According to GGA-PBEsol, ZnIn (Pmma) (on the lattice of MgZn) (remark: doubtful) has a mean Fermi velocity of 13.32 10⁵ m/s.

According to HSE06@PBE, a 2D form of hafnium zirconium selenide HfZrSe4 (isotropic in-plane strain of +2%) has an electron affinity of 4.63 eV.

According to GGA-PBE, rhombohedral Zr2Si3C3Sn2 (R3m) (using the Ge2Si3C3Sn2 cell parameters) has a mean distance to the nearest neighbour of 2.151 Å and a mean distance from the Zr site to its first shell of neighbours of 2.531 Å.

According to GGA-PBE, monoclinic Na4B2O5 (C2/c) has a static dielectric constant of 7.1.

According to SCAN, a 2D form of Mn2AsPS6 (isotropic in-plane strain of +1.5%) (remark: doubtful) has an electron affinity of 5.61 eV.

According to GGA-PBEsol, Si6Ge3CSn2 (P1) (+2% biaxial strain in the (010) plane) has an energy relative to the unstrained cell of 8.370 meV/atom and a mean in-plane stress, positive in tension of 3.068 GPa.

At the DFT-LDA level, hexagonal Ga2TeSe (P6_3mc) shows a hole mass (harmonic mean over directions) of 0.130 m_e.

According to AM05, orthorhombic platinum nickel silicide PtNiSi2 (Pmn2_1) has a volume of 13.4 Å³ per atom.

According to r2SCAN meta-GGA, orthorhombic trisodium antimonide (Pmm2) (+0.8% strain applied along the [010] axis) has an energy relative to the unstrained cell of 0.226 meV/atom and a uniaxial stress, positive in tension of 0.407 GPa.

According to PET-OMat-S+D3(BJ) (machine-learned potential), rhombohedral scandium copper selenide ScCu3Se3 (R-3) has a volume of 17.7 Å³ per atom.

At the GLLB-SC level, trigonal MoWSeSTe2 (P3m1) (+1.6% strain applied along the [11-20] axis) shows a calculated band gap of 0.71 eV.

According to GGA-PBE, triclinic calcium copper vanadium oxide CaCuV4O12 (P-1) (biaxially strained by +0.75% in the (001) plane) has a volume of 14.1 Å³ per atom.

At the AM05 level, SrTiO3 (P4mm) shows an energy relative to the Pm-3m structure of -0.48 meV/atom.

At the HSE06@PBE level, monoclinic SrC2N2Se2 (C2/c) shows a calculated smallest direct gap of 4.421 eV.

At the GGA-PBEsol level, AgInPBr (P2/m) (at 3 GPa) shows a calculated band gap of 0.00 eV.

According to TPSS, cubic intermetallic LiAg2Al (Pm-3m) (remark: doubtful) has a density of states within about 0.4 eV of the Fermi level of 0.296 states/eV per atom.

At the GGA-PBEsol level, epsilon-SnAg3 (biaxially strained by +1.2% in the (001) plane) (remark: doubtful: the k-mesh, or the interpolation on it, may be too coarse) shows a density of states within about 0.2 eV of the Fermi level of 0.243 states/eV per atom.

At the GGA-PBEsol level, monoclinic Zn3CdSe3Te (Cm) shows a volume of 25.1 Å³ per atom.

According to PET-OMat-S (machine-learned potential), Ag3Cu2In (P-6m2) has a shear modulus (Hill average) of 27.38 GPa, a Young's modulus (Hill average) of 74.21 GPa, an elastic constant C11 of 114.0 GPa, an elastic constant C12 of 72.77 GPa, an elastic constant C13 of 64.49 GPa and an elastic constant C33 of 140.2 GPa.

At the AM05 level, bcc elemental iron (Im-3m) shows a magnetic moment of 2.10 μB per atom. When Fe (Im-3m) is measured, the saturation moment per atom is 2.21 μB (0 K).

According to GGA-PBE, cubic lanthanum scandium indium oxide La2ScInO6 (Fm-3m) (remark: doubtful: it includes the strain energy of another functional's geometry) has a formation energy of -2.70 eV per atom.

At the GGA-PBE level, trigonal zirconium manganese silicide Zr5Mn5Si6 (P31m) shows a formation energy of -0.49 eV per atom.

According to PET-MAD-S 1.6 (machine-learned potential), Re (P63/mmc) (+1% uniaxial strain along [0001]) (remark: without LO-TO splitting) has a highest zone-center phonon of 151 cm⁻¹.

According to PET-OMat-S (machine-learned potential), rhombohedral copper bismuth telluride CuBiTe2 (R3m) has a volume of 33.4 Å³ per atom.

According to GGA-PBEsol, melilite-type MgSr2Ge2O7 (+1% strain applied along the [001] axis) (remark: doubtful) has a hole mass (harmonic mean over directions) of 5.589 m_e.

According to GGA-PBEsol, half-Heusler PtLuSb (F-43m) has a lowest optical phonon at the zone centre (negative if imaginary) of 139.7 cm⁻¹.

According to GGA-PBE, Li2GaInI6 (Fm-3m) has a formation energy of -0.59 eV per atom.

According to GGA-PBE, a 2D form of MoSTe (-1% uniaxial strain along the shortest lattice vector) has a mean distance to the nearest neighbour of 2.530 Å, a height between the outermost atoms of 3.393 Å, a shortest distance from Mo to its first shell of neighbours of 2.432 Å, a longest distance from Mo to its first shell of neighbours of 2.734 Å and a transverse strain in the plane of 0.216 %.

According to PET-OMAD-S (machine-learned potential), monoclinic Al4P2AsSb (Cm) (+3% [010] uniaxial strain, lateral dimensions fixed) has an energy relative to the unstrained cell of 7.078 meV/atom and a uniaxial stress, positive in tension of 3.277 GPa.

At the PET-OMat-S (machine-learned potential) level, tetragonal platinum palladium silicide PtPdSi (P4_2/mmc) shows an energy relative to the F-43m order of 5.416 meV/atom.

At the PBE+SOC level, a 2D form of tungsten molybdenum sulfide WMoS4 (uniaxial strain of +1.5% in the sheet plane, transverse to the shortest primitive vector) shows a work function of 5.65 eV.

At the DFT-LDA level, Fe2S3 (R-3c) (remark: doubtful) shows a density of states within about 0.2 eV of the Fermi level of 0.364 states/eV per atom.